Calculated properties

The (010) surface of NaAgH2F4 [C2/m] (5.3 Å film) was studied in HSEsol, where its calculated minimum direct energy gap equals 4.794 eV.
Within HSE06@PBE, zinc-blende cadmium(II) selenide (1 1 0) [No. 216] (8.8 Å film) is found to have a calculated minimum direct energy gap of 2.066 eV. Measurements on bulk CdSe (zincblende, F-43m) find a band gap of 1.7 eV (300 K).